According to PBEsol, MnCr2TiO6 [R3] has a formation energy of -2.2 eV per atom.

According to PBEsol, AsGaP₂Sb₂ [Imm2, orthorhombic] has a formation energy of 0.0 eV per atom.

According to r2SCAN, Ga₂LaN₁₂Sc₈Y [C2/m, monoclinic] has a formation energy of -1.6 eV per atom.

At the SevenNet-0 (machine-learned potential) level, Co₂NiPt [Pmmm, orthorhombic] shows a formation energy of 0.0 eV per atom.